PBE0-D3(BJ)/SMD//B3LYP-D4 run on Si-O bond breaking by the H3PO4/H3O⁺ pair in the water-solvated Si(CH3)2(OH)-OSi(OH)3 cluster model of a low-dielectric-constant organosilicate, associative mechanism, 3 additional explicit waters, preformed etchant complex at 1 mol/L (remark: this method missed its lab check) finished: free energy of the pre-reaction complex with respect to the isolated reactants at 25 °C = 8.5 kJ mol⁻¹, first transition-state free energy referenced to the reactants at infinite separation (silicon–oxygen bond formation, 25 °C) = 60.7 kJ mol⁻¹, ΔG_IM relative to the sum of the isolated reactants (adduct intermediate, T = 25 °C) = 50.6 kJ mol⁻¹, ΔG_TS2 (Si-O breaking + 2 H transfers, T = 25 °C, relative to the free reactants) = 95.9 kJ mol⁻¹, G(product complex) − G(separated reactants) at 25 °C = 10.4 kJ mol⁻¹